Calculated properties

| formula | space group | functional | remark | mixing energy relative to W and Nb in the Pm3̄n structure [meV/atom] |
|---|---|---|---|---|
| rhombohedral Nb₅W₃ | #155 | r²SCAN | doubtful | 52.77 |